Computed values

formula	space group	theory	result
C$_{10}$H$_9$N$_3$O$_2$	P2$_1$	r²SCAN+rVV10	mean Bader basin volume (C) 9.4 Å³; mean Bader basin volume (H) 5.5 Å³; mean Bader basin volume (O) 17.8 Å³; mean Bader basin volume (N) 13.7 Å³
NiPd$_2$Cu	P4/mmm	r2SCAN	mean Bader basin volume (Ni) 10.7 Å³; mean Bader basin volume (Pd) 15.3 Å³; mean Bader basin volume (Cu) 11.1 Å³